First-principles data

V3AlRbO8 (Cm) | r²SCAN+U | mass per unit volume 4.57 g cm⁻³ | energy above the convex hull of competing phases 37 meV/atom
Y2Si2O7 (Fd-3m) | DD-r²SCANH with spin-orbit coupling | smallest vertical gap relative to the band gap E_g, both from DD-r2SCANH 0.12 eV
MgI2 (Ibam) | HSE06 | calculated band gap 5.0 eV
Be3V2O8 (C2) | r2SCAN | net magnetization 0.0 μB/atom
TiMgK3Br9 (P63) | r²SCAN with independent particles and HSE06's gap | V_d 7.1 | spread in the absorption edge across light polarizations 0.01 eV | high-frequency dielectric constant ε_∞ in the independent-particle approximation 3.54 | theoretical maximum solar cell efficiency for a film 500 nm thick 5.5 % | α at λ = 589 nm 0.00 per μm
SnPtSb2 (P-1) | HSE06 | calculated band gap 0.0 eV
Fe2Mn3Ge3 (P63/mcm) | r²SCAN, for the best-conducting or the mean polarisation (remark: above a zero of ε1 at 1.07 eV that is too damped to count) | first plasmon energy E_p (best-conducting or mean polarisation) 18.46 eV
NdZn3Sn (I4mm) | r2SCAN | G 40.5 GPa | Young's modulus E 103 GPa
Ge6Sb3As (Pm) | r²SCAN+rVV10 | volume per atom 27 A^3/atom
In3BiTe2 (P-3m1) | r²SCAN+rVV10 | mass per unit volume 7.53 g cm⁻³ | energy above the convex hull of competing phases 40 meV/atom | cohesive energy per atom 2.85 eV atom⁻¹ | density of states at the Fermi energy 0.30 per eV per atom
NaMo3Re3Te6Se2 (R3) | r²SCAN+rVV10 | net magnetization 0.0 μB/atom
MgZn2P2 (P-3m1) | r²SCAN+rVV10 | volume per atom 17 A^3/atom
BeCo2O4 (Pnma) | r²SCAN+U+rVV10 | volume per atom 8 A^3/atom
Tl2Pt3S4 (Fddd) | r2SCAN | formation energy per atom -0.5 eV atom⁻¹
TlPd5Ge (P4/mmm) | r²SCAN, intrinsic part, bands filled at 300 K | spin-Hall conductivity (SHC) at the r²SCAN level 210 ħ/e S/cm | SHC for spin along the spin-current direction (r2SCAN) 101 ħ/e S/cm
SrClF3 (P-6m2) | PBE0 | net magnetization 0.0 μB/atom